DFT results

DFT (r2SCAN) run on monoclinic Hf4SnO9 in No. 5 finished: lowest optical phonon frequency at Γ (imaginary shown as negative) = -50.14 cm^-1, average electronic part of the relative permittivity = 3.853, orientationally averaged refractive index in the long-wavelength limit = 1.963
PET-OMat-S (machine-learned potential) run on orthorhombic AlGa5P4As2 in No. 25 finished: cell volume per atom = 21.8 Å³/atom
DFT (LDA) run on rhombohedral IrKS2 in No. 160, -1.5% uniaxial deformation along [0001] finished: cell volume per atom = 18.9 Å³/atom
PET-OMAD-S (machine-learned potential) run on tetragonal W2SiP in No. 99 finished: lowest optical phonon frequency at Γ (imaginary shown as negative) = 148.1 cm^-1
DFT (PBEsol) run on t-HfO2, -2.4% biaxial strain parallel to (100) finished: average electronic part of the relative permittivity = 5.238, orientationally averaged refractive index in the long-wavelength limit = 2.289; vs measured: unstrained HfO2 (phase not stated): electronic permittivity 4 (from refractive index squared), refractive index 1.95 (infrared)
DFT (LDA) run on CsIF6 in R-3, -2% biaxial strain in the (10-10) plane finished: E(ε) − E(0) = 2.381 meV atom⁻¹, average in-plane stress (tensile positive) = -1.212 GPa
DFT (r2SCAN) run on monoclinic BiInTl3Ba4As3 in No. 8 finished: cell volume per atom = 35.6 Å³/atom
DFT (PBEsol) run on orthorhombic CdRb2O2 in No. 72 finished: calculated minimum direct energy gap = 1.322 eV